Computed values

| Crystal | Space group | System | Functional | Result |
|---|---|---|---|---|
| YInSi2O7 | C2, #5 | - | r2SCAN | average volume per atom 12.4 Å³/atom |
| Ta3V2W | Cmmm, #65 | - | PBEsol | average volume per atom 15.8 Å³/atom |
| TaVB4 | P6/mmm, #191 | on the lattice of ScVB4 | MS-B86bl | calculated E_gap 0.00 eV |
| TiMo7 | P4/mmm, #123 | -3% biaxial strain in the (001) plane, other dimensions held | N12 | density of electronic states g(E) within roughly 0.2 eV on either side of the Fermi level 0.495 states/eV per atom; energy relative to the unstrained structure 58.21 meV atom⁻¹; avg. in-plane stress (+ = tension) -20.99 GPa |